La2(CN2)3 in C2/m, monoclinic; r2SCAN; average on-site harmonic force constant for lanthanum 168 N/m; average on-site harmonic force constant for carbon 865 N/m; average on-site harmonic force constant for nitrogen 483 N/m
Cr2VMoO6 in R3, rhombohedral; r²SCAN+U; average on-site harmonic force constant for chromium 317 N/m; average on-site harmonic force constant for vanadium 299 N/m; average on-site harmonic force constant for molybdenum 367 N/m; average on-site harmonic force constant for oxygen 223 N/m
KOH·4H2O in P21/c, monoclinic; r²SCAN+rVV10; average on-site harmonic force constant for potassium 41 N/m; average on-site harmonic force constant for oxygen 477 N/m; average on-site harmonic force constant for hydrogen 248 N/m
BiInGa2S6 in C2/c, monoclinic; r2SCAN; average on-site harmonic force constant for bismuth 109 N/m; average on-site harmonic force constant for indium 107 N/m; average on-site harmonic force constant for gallium 166 N/m; average on-site harmonic force constant for sulfur 122 N/m
BaSi2As2 in P42mc, tetragonal; r²SCAN+rVV10; average on-site harmonic force constant for barium 57 N/m; average on-site harmonic force constant for silicon 186 N/m; average on-site harmonic force constant for arsenic 138 N/m
Ba2ScAsO6 in Fm-3m, cubic; r2SCAN; average on-site harmonic force constant for barium 150 N/m; average on-site harmonic force constant for scandium 205 N/m; average on-site harmonic force constant for arsenic 446 N/m; average on-site harmonic force constant for oxygen 175 N/m
AlSiSe3 in P-31m, trigonal; r²SCAN+rVV10; average on-site harmonic force constant for aluminum 102 N/m; average on-site harmonic force constant for silicon 278 N/m; average on-site harmonic force constant for selenium 134 N/m
BiMnO3 in C2/c; r²SCAN+U; average on-site harmonic force constant for bismuth 179 N/m; average on-site harmonic force constant for manganese 290 N/m; average on-site harmonic force constant for oxygen 149 N/m
GaBF4 in Pnma, orthorhombic; r2SCAN; average on-site harmonic force constant for gallium 26 N/m; average on-site harmonic force constant for boron 576 N/m; average on-site harmonic force constant for fluorine 208 N/m
Sr2YAgSe4 in P2/m; r²SCAN+rVV10; average on-site harmonic force constant for silver 11 N/m; average on-site harmonic force constant for strontium 84 N/m; average on-site harmonic force constant for yttrium 103 N/m; average on-site harmonic force constant for selenium 81 N/m
La2ScVO6 in P21/c, monoclinic; r²SCAN+U; average on-site harmonic force constant for lanthanum 176 N/m; average on-site harmonic force constant for scandium 280 N/m; average on-site harmonic force constant for vanadium 313 N/m; average on-site harmonic force constant for oxygen 160 N/m
CaAl2S4 in Cccm, orthorhombic; r2SCAN; average on-site harmonic force constant for calcium 48 N/m; average on-site harmonic force constant for aluminum 214 N/m; average on-site harmonic force constant for sulfur 148 N/m
Ag2CdGeTe4 in I-4; r²SCAN+rVV10; average on-site harmonic force constant for silver 52 N/m; average on-site harmonic force constant for cadmium 78 N/m; average on-site harmonic force constant for germanium 152 N/m; average on-site harmonic force constant for tellurium 110 N/m
Mg2Se3O8 in C2/c, monoclinic; r2SCAN; average on-site harmonic force constant for magnesium 148 N/m; average on-site harmonic force constant for selenium 521 N/m; average on-site harmonic force constant for oxygen 239 N/m
FeTa2S6 in Cm, monoclinic; r²SCAN+rVV10; average on-site harmonic force constant for iron 262 N/m; average on-site harmonic force constant for tantalum 352 N/m; average on-site harmonic force constant for sulfur 187 N/m
LaAgO2 in P63/mmc, hexagonal; r2SCAN; average on-site harmonic force constant for silver 140 N/m; average on-site harmonic force constant for lanthanum 180 N/m; average on-site harmonic force constant for oxygen 144 N/m